Calculated properties

DFT-HSE06 gives Na$_3$TlRh$_2$O$_6$ in C2/m, #12 a calculated VBM–CBM gap of 2.70 eV.

DFT-r2SCAN gives YZrSi in P4/nmm, #129 (remark: metallic, and in good metals electrons carry most of the heat) a K/G of 1.86, a speed of longitudinal sound waves of 5.46 km s⁻¹, a sound velocity v$_T$ (shear mode) of 3.06 km s⁻¹, an average sound velocity of 3.40 km s⁻¹, a T$_D$ of 357 K and a minimum phonon thermal conductivity of 0.80 W/m·K.

DFT-HSE06 gives Rb$_2$AgCl$_3$F in Immm, #71 a maximum absolute site-projected moment within Ag spheres of 0.44 μB, a maximum absolute site-projected moment within F spheres of 0.17 μB and a maximum absolute site-projected moment within Cl spheres of 0.13 μB.

DFT-r2SCAN predicts that Sc$_2$Al$_3$Ge$_2$ in C2/m, #12 (remark: metallic, and in good metals electrons carry most of the heat) has a K/G of 1.43, a speed of longitudinal sound waves of 6.52 km s⁻¹, a sound velocity v$_T$ (shear mode) of 3.92 km s⁻¹, an average sound velocity of 4.34 km s⁻¹, a T$_D$ of 496 K and a minimum phonon thermal conductivity of 1.2 W/m·K.

DFT-r2SCAN predicts that LaAcNpN4 in I4mm has a shortest Np–N distance of 2.12 Å, a shortest La–N distance of 2.40 Å and a shortest Ac–N distance of 2.47 Å.

DFT-r2SCAN gives Ca4MgIr in C2/c a partial DOS of Ca 3d states at E$_F$ per eV and Ca atom of 0.46 and a partial DOS of Ir 5d states at E$_F$ per eV and Ir atom of 0.18.

r2SCAN+rVV10 predicts that NaCHN$_4$·H$_2$O in Pmma, #51 has an EFG V$_{zz}$ (Na) of -0.94 ×10²¹ V/m², a (V$_{xx}$ − V$_{yy}$)/V$_{zz}$ at the Na site of 0.17, a magnitude of the Na quadrupole coupling constant of 2.37 MHz, a highest nuclear quadrupole resonance frequency of sodium of 1.19 MHz, an EFG V$_{zz}$ (C) of -1.97 ×10²¹ V/m² and a (V$_{xx}$ − V$_{yy}$)/V$_{zz}$ at the C site of 0.93.

DFT-r2SCAN predicts that K2Se2S in Cmc21 has a r2SCAN E$_g$ w/o SOC of 1.14 eV.

r2SCAN+U predicts that MgNiGeO$_4$ in Imma, #74 has an energy separation to the next valence band of the same spin of 0.21 eV.

DFT-r2SCAN gives KFeRhS$_3$ in P2$_1$/m, #11 an average partial charge on potassium by Bader partitioning of 0.83 e, an average partial charge on iron by Bader partitioning of 0.91 e, an average partial charge on rhodium by Bader partitioning of 0.58 e and an average partial charge on sulfur by Bader partitioning of -0.77 e.

r2SCAN+rVV10 gives Ga2AsSe4 in P4/nnc an average partial charge on gallium by Bader partitioning of 1.07 e, an average partial charge on arsenic by Bader partitioning of 0.49 e and an average partial charge on selenium by Bader partitioning of -0.66 e.

DFT-r2SCAN gives Nb$_4$AlSb$_2$ in I4/mcm, #140 an interband contribution to ε$_2$ at 0.5 eV of 37, an interband contribution to ε$_2$ at 0.75 eV of 36, an interband contribution to ε$_2$ at 1 eV of 26, an interband contribution to ε$_2$ at 1.25 eV of 24, an interband contribution to ε$_2$ at 1.5 eV of 28 and an interband contribution to ε$_2$ at 2 eV of 25.